Simulation summary

| crystal | system | theory | remark | result |
|---|---|---|---|---|
| unsupported (011) nanosheet comprising 8 cationic layers of m-Hf0.5Zr0.5O2 (P21/c) | Hf and Zr in alternate planes, with 1 × (O replaced by 2 F) on each face per 38 Å² cell | r2SCAN+rVV10 | not checked against measurements | mean bond length of F bound to 1 cation (at the face with the lower vacuum level) 1.90 Å; mean Bader charge of F bound to 1 cation (at the face with the lower vacuum level) -0.69 e; mean d(M–F_2c) on the lower-E_vac face 2.14 Å; average Bader charge QB of fluorine with 2 neighbouring cations at the face where the vacuum level is lower -0.76 e; mean d(M–O_3c) on the lower-E_vac face 2.10 Å; average Bader charge QB of oxygen with 3 neighbouring cations at the face where the vacuum level is lower -1.31 e |
| free-standing (111) slab of polar orthorhombic (Pca21) ZrO2 with 5 cation layers | polar axis c, with 1 × (O replaced by 2 F) on each face per 46 Å² cell | r2SCAN+rVV10 | not checked against measurements; it may have no barrier to the lower form; only metastable | mean bond length of F bound to 1 cation (at the polarization's positive face) 1.92 Å; mean Bader charge of F bound to 1 cation (at the polarization's positive face) -0.70 e; average bond length d_avg of F coordinated to 2 metal atoms at the surface with positive polarization charge 2.18 Å; average Bader charge of 2-fold coordinated F on the positive polar surface -0.78 e; average bond length d_avg of O coordinated to 3 metal atoms at the surface with positive polarization charge 2.15 Å; average Bader charge of 3-fold coordinated O on the positive polar surface -1.32 e |
| unsupported (-101) nanosheet comprising 8 cationic layers of m-HfO2 (P21/c) | with 3 HF taken up on each face per 35 Å² cell | r2SCAN+rVV10 | not checked against measurements | average bond length of surface F bonded to 1 cation 2.00 Å; mean QTAIM charge of surface fluorine bonded to 1 cation -0.74 e; mean d(M–F_2c) at the surface 2.12 Å; mean net Bader charge of surface F coordinated to 2 metal atoms -0.75 e; mean d(M–O_3c) at the surface 2.09 Å; mean net Bader charge of surface O coordinated to 3 metal atoms -1.30 e |
| a free-standing (10-10) film of 12 cation layers cut from α (corundum, R-3c) Al2O3 | indexed on a 4.8 × 4.8 × 13.0 Å cell, with 2 × (O replaced by 2 F) on each face per 62 Å² cell | r2SCAN+rVV10 | not checked against measurements | mean bond length of F bound to 1 cation (at the face with the higher vacuum level) 1.69 Å; mean Bader charge of F bound to 1 cation (at the face with the higher vacuum level) -0.86 e; average bond length of 2-fold coordinated F at the surface with the higher vacuum level 1.84 Å; mean Bader charge qB of fluorine with 2 cation neighbours at the face where the vacuum level is higher -0.88 e; average bond length of 2-fold coordinated O at the surface with the higher vacuum level 1.73 Å; mean Bader charge qB of oxygen with 2 cation neighbours at the face where the vacuum level is higher -1.62 e |